HSiMe2OMe at a process temperature of 200 °C was studied in our DFT code (PBE-D3), where its E_saddle (oxide) equals 0.68 eV, its oxide-surface reaction energy equals -0.22 eV, its log₁₀ of the saturation dose for coating the hole, in Pa·s equals 9.65 and its log10 of the fractional coverage θ on the less reactive surface equals -1.90.
Si(SCH3)4 at 250 °C was studied in B3LYP-D3(BJ), where its E_saddle (oxide) equals 0.88 eV and its oxide-surface reaction energy equals -0.65 eV.
Within B3LYP-D3(BJ), HSiMe2OMe at a process temperature of 235 °C is found to have an E_saddle (oxide) of 0.85 eV and an oxide-surface reaction energy of -0.28 eV.
GeMe2(OMe)2, 430 °C was studied in our DFT code (PBE-D3), where its E_saddle (oxide) equals 0.25 eV, its oxide-surface reaction energy equals -0.20 eV, its log₁₀(selectivity for oxide) equals 1.04, its log₁₀ of the saturation dose for coating the hole, in Pa·s equals 4.96 and its log10 of the fractional coverage θ on the less reactive surface equals -0.61.
Within B3LYP-D3(BJ), GeMe3(NMe2), 130 °C is found to have an E_saddle (oxide) of 0.00 eV and an oxide-surface reaction energy of -0.65 eV.
SiMe3(N(CC(F)(F)F)CC(F)(F)F), 100 °C was studied in PySCF (B3LYP, small basis), where its E_saddle (oxide) equals 1.18 eV, its oxide-surface reaction energy equals -0.73 eV and its log₁₀(selectivity for oxide) equals 9.06.
Within B3LYP-D3(BJ), GeMe3(OMe), 200 °C is found to have an E_saddle (oxide) of 0.61 eV and an oxide-surface reaction energy of -0.33 eV.
Si(SCH3)4 at 450 °C was studied in B3LYP-D3(BJ), where its E_saddle (oxide) equals 0.88 eV and its oxide-surface reaction energy equals -0.65 eV.
trimethylmethoxysilane at a temperature of 140 °C was studied in B3LYP-D3(BJ), where its E_saddle (oxide) equals 1.00 eV and its oxide-surface reaction energy equals -0.32 eV.
Within B3LYP-D3(BJ), SnEt3(NEt2), 300 °C is found to have an E_saddle (oxide) of -0.58 eV and an oxide-surface reaction energy of -0.77 eV.
SiCl4 at a temperature of 450 °C was studied in B3LYP-D3(BJ), where its E_saddle (oxide) equals 0.74 eV and its oxide-surface reaction energy equals -0.55 eV.